At the r2SCAN level, niobium iron boride (Nb3Fe5B2) in P4/mbm shows a bare plasma frequency ωpl of 2.43 eV, an rms Fermi velocity ⟨v_F²⟩^(1/2) of 2.82 ×10⁵ m/s, a product of electrical resistivity ρ and carrier mean free path λ of 26.1 ×10⁻¹⁶ Ω m², a minimum plasma frequency of 1.39 eV, a maximum plasma frequency of 3.71 eV and a product of resistivity and electron mean free path along the most favourable axis of 12.2 ×10⁻¹⁶ Ω m².
According to r2SCAN + SOC, cesium potassium protactinium selenide (Cs2KPaSe4) in P2/m has a spin-splitting energy ΔE (VB) of 0.00 meV, a k-linear spin-splitting coefficient of the valence band of 0.00 eV Å, a CB spin splitting of 0.00 meV and a CB spin-splitting coefficient α of 0.00 eV Å.